Simulation summary

ZrSi2 [Cmcm], Ga migration by the vacancy mechanism, on Si's site, paired with a vacancy of Si, axes c < a < b, rich limits set by the pure elements or spontaneous vacancies, ignoring other compounds / PBEsol on r²SCAN geometries (remark: the same calculation in r2SCAN missed its lab check; diffusion in real samples may be far faster) / activation energy of diffusion with equilibrium vacancies (Zr-rich): 1.29 eV / activation energy of diffusion with equilibrium vacancies (Si-rich): 2.43 eV
ruthenium monosilicide [Pm-3m], Ag diffusion by exchange with a vacancy, on Ru's site, paired with a vacancy of Ru, rich limits set by the pure elements or spontaneous vacancies, ignoring other compounds / RPBE on r²SCAN geometries (remark: the same calculation in r2SCAN missed its lab check; may not be converged with the cell's size; an upper bound; diffusion in real samples may be far faster) / activation energy of diffusion with equilibrium vacancies (Ru-rich): 4.19 eV / activation energy of diffusion with equilibrium vacancies (Si-rich): 3.72 eV
molybdenum mononitride [Pnma], Fe diffusion by exchange with a vacancy, on Mo's site, paired with a vacancy of Mo, axes b < c < a, rich limits set by the pure elements or spontaneous vacancies, ignoring other compounds / optB86b-vdW on r²SCAN geometries (remark: the same calculation in r2SCAN missed its lab check; the perfect host can distort, which makes this less sure; diffusion in real samples may be far faster) / activation energy of diffusion with equilibrium vacancies (Mo-rich): 3.42 eV / activation energy of diffusion with equilibrium vacancies (N-rich): 2.34 eV
nickel monoaluminide [Pm-3m], Be diffusion by exchange with a vacancy, on Ni's site, paired with a vacancy of Ni, rich limits set by the pure elements or spontaneous vacancies, ignoring other compounds / r2SCAN meta-GGA (remark: this method missed its lab check; an upper bound; diffusion in real samples may be far faster) / activation energy of diffusion with equilibrium vacancies (Ni-rich): 3.65 eV / activation energy of diffusion with equilibrium vacancies (Al-rich): 2.59 eV